First-principles data

* fluorinated (001) surface of monoclinic HfO₂ with a bridging F coverage of 7.6 nm⁻², intact adsorbed Ru(EtCp)2, coverage 0.95 per nm²: r2SCAN on r2SCAN+rVV10 geometries (remark: one of several forms of this termination; the surface is metastable, as it has a lower form) ΔE_vac (adsorbate-covered minus adsorbate-free surface) -0.68 eV
* (001)-oriented anatase TiO₂ after surface hydroxylation (4.7 × 10¹⁴ terminal OH groups/cm²), reacted acetone (turned into C3H7O2 (with OH from the slab, on Ti)), coverage 0.78 per nm²: r2SCAN on r2SCAN+rVV10 geometries (remark: the real surface's full reconstruction is left out; other products may be lower) ΔE_vac (adsorbate-covered minus adsorbate-free surface) -0.32 eV
* bare (-111) surface of monoclinic ZrO₂, intact adsorbed Si2Cl6, coverage 0.75 per nm²: r2SCAN on r2SCAN+rVV10 geometries (remark: at best metastable, as a reacted form is lower) ΔE_vac (adsorbate-covered minus adsorbate-free surface) 0.80 eV
* OH/H-terminated Ge(100)-(2×1) (one of each per dimer, all OH on the same side of the dimer row), adsorbed product of the step O-H* + SiH(NMe2)3 → O-SiH(NMe2)2* + HNMe2, coverage 0.78 per nm²: r2SCAN on r2SCAN+rVV10 geometries (remark: the product may have lower forms) ΔE_vac (adsorbate-covered minus adsorbate-free surface) -0.39 eV
* α-cristobalite SiO2(101) with 2.4 OSiMe3 and 2.4 OH per nm², intact adsorbed GaCl3, coverage 0.61 per nm²: r2SCAN on r2SCAN+rVV10 geometries (remark: one of several forms of this termination) ΔE_vac (adsorbate-covered minus adsorbate-free surface) 0.49 eV